Computed values

| Compound | System | Functional | Remark | Result |
|---|---|---|---|---|
| Al$_{2}$O$_{3}$ on the Ga-terminated (001) face of GaAs | Ga atom (bonded to 1 O at 2.08 Å and 2 As at 2.62 to 2.66 Å; 0.0 Å from the defect's centre; 0.1 Å into the GaAs from the interface) at a Ga dangling bond (backed by two As and one O) (charge -1; 0.1 Å into the GaAs from the interface) in a stack | HSE06 ΔSCF | atoms' shifts narrowly missed their lab check; one small model of the interface | Ga 2p binding energy shift referenced to the average in the interior of defect-free GaAs -1.08 eV |
| reaction Al(N(CH3)2)* → Al* + N(CH3)2* on Al-terminated D023-ZrAl3(110) | - | harmonic transition-state theory on rev-vdW-DF2 | this method missed its lab check on barriers; the barrier may be too low, as DFT didn't follow the whole path | log10 k$_{fwd}$ (s⁻¹) at 200 °C 7.8; log10 k$_{fwd}$ (s⁻¹) at 300 °C 8.9; log10 k$_{fwd}$ (s⁻¹) at 400 °C 9.6; log10 of the backward rate constant in site⁻¹ s⁻¹ at 300 °C and unit coverages 3.4 |